We ran r2SCAN+rVV10 on the ligand transfer F* + TiCl4 → Cl* + TiFCl3, which hands Cl to a top Ti atom (originally bonded to 4 O and 2 F) on fluorinated anatase TiO$_2$(101) carrying 10.3 F/nm² (cell area 1.16 nm²) and found that its bond length of the newly formed Cl–Ti bond in the product state is 2.19 angstrom.